crystal & case & theory & remark & coverage-induced change in adsorption energy from the clean surface (positive if weaker) [eV] \\
\hline
H$_2$O adsorbed on the (211) face of rhodium already covered with 1.7 cyclopentadienyl ligands per square nanometer & surface cell area 1.78 nm² & r2SCAN+rVV10//rev-vdW-DF2 & the same calculation in rev-vdW-DF2 missed its lab check on clean surfaces; the search may have missed a lower arrangement of the layer; the slab's lower magnetic state isn't used; the clean surface's cell may differ in width & 0.02 \\